DFT results

Q: What does RPBE//rev-vdW-DF2 give for Co(acac)2 adsorbed on Al/Co-terminated CoAl(110) precovered with 4.4 C2H5 per nm² (1.6 nm² cell, acac: acetylacetonate) (remark: the same calculation in rev-vdW-DF2 missed its lab check on clean surfaces)?
A: The E_ads (negative if bound) is 0.58 eV.

Q: What does PBEsol + Landauer transport give for interstitial B at the Σ9 (221)[1-10] symmetric tilt grain boundary in fluorite CoSi2 (solute coverage of 0.79 nm⁻²) (remark: the same calculation in r2SCAN missed its lab check on pure metals' clean boundaries; may not be converged)?
A: The solute contribution to the specific grain boundary resistance is -0.13 fΩ m², the specific resistance is 1.76 fΩ m², the ⟨R⟩, average electron reflection probability is 59.1 % and the area-normalised Landauer conductance, G/A is 0.3356 ×10¹⁵ S/m².

Q: What does DFT (r2SCAN) give for an O atom (bonded to 1 In, 2 Ga and 1 Zn; 2.98 Å from the defect) at an O vacancy holding one H (charge -1; as H on metal; the missing O was bonded to 2 Ga and 1 Zn; nearest metals Ga at 1.6 Å, Zn at 1.6 Å, Ga at 1.9 Å, Zn at 3.6 Å and Ga at 3.8 Å) in amorphous InGaZnO4 (remark: not checked against measurements; a learned potential made the glass; metals trap two of the electrons, and in HSE06 such forms are almost never as stable as charge +1; includes a lasting rearrangement of the glass; without the cell's charged background, about 0.2 eV higher per unit of positive charge; with the core hole its sign may differ)?
A: The initial-state O 1s core-level shift (CLS) from the mean O binding energy in the defect-free film is 0.28 eV and the initial-state contribution to the O 1s binding energy shift, referenced to the same atom with no defect present is -0.24 eV.

Q: What does PBE0-D3(BJ)//ωB97X-D3(BJ) give for the gas-phase dissociative electron attachment e⁻ + ZrCpF3 → ZrF3⁻ + Cp (remark: not checked against measurements)?
A: The minimum energy thermochemically required for the reaction at 0 K is 3.19 eV.

Q: What does DFT (PBEsol) give for Y,Nb-codoped polar orthorhombic HfO₂ (Pca2₁) with 6.25% Y and 6.25% Nb on the cation sites (σ = 0, single SQS configuration, Hf₂₈Y₂Nb₂O₆₄) (remark: not checked against measurements)?
A: The polycrystalline bulk modulus in the Hill approximation is 213 GPa and the Hill shear modulus, G_H is 109 GPa.

Q: What does PBEsol ΔSCF on r²SCAN+rVV10 geometries give for a C atom (in C4H10O3P; bonded to 2 H, C and P) of reacted BuPO3H2 (split into C4H10O3P (on Hf) and H (on O)) on monoclinic HfO₂(-111) hydroxylated to 2.3 bridged and 2.3 terminal OH groups/nm² (adsorbate coverage of 0.76 per nm²) (remark: its lab check passed, but had no case like this; other products may be lower)?
A: The C 1s core ionization energy (relative to the vacuum level of the surface with no adsorbate, calibrated using one experimental peak) is 290.28 eV.

Task: estimate the harmonic transition-state theory on r²SCAN+rVV10//rev-vdW-DF2 result for the surface step CH₃C(O)₂CHC(CH₃)O* + O* → CH₃C(O)₂CHC(CH₂)O* + OH* on the (10-11) face of ruthenium (remark: the same calculation in rev-vdW-DF2 missed its lab check on barriers; the barrier may be too low, as DFT didn't follow the whole path).
Answer: base-10 logarithm of the per-site forward rate constant in s⁻¹ at 200 °C and unit coverages 0.6, base-10 logarithm of the per-site forward rate constant in s⁻¹ at 300 °C and unit coverages 2.7, base-10 logarithm of the per-site forward rate constant in s⁻¹ at 400 °C and unit coverages 4.2 and log10 k_b (s⁻¹ per site, unit coverages) at 300 °C 2.6

Task: estimate the r²SCAN-D4/SMD//B3LYP-D4 result for the hydrolysis of the Si–H bond of the silicon cluster model SiH(SiH₃)₂-H in water (3 additional explicit water molecules, pure water, associative mechanism) (remark: this method missed its lab check).
Answer: relative Gibbs energy of the pre-reactive complex (25 °C, separated reactants as zero) 22.1 kJ mol⁻¹, G(adduct intermediate) − G(separated reactants) at 25 °C 107.2 kJ mol⁻¹, free energy of the second transition state (Si–H bond breaking with 2 hydrogen transfers) with respect to the isolated reactants at 25 °C 110.8 kJ mol⁻¹ and Gibbs free energy change from the separated reactants to the product complex at 25 °C -26.7 kJ mol⁻¹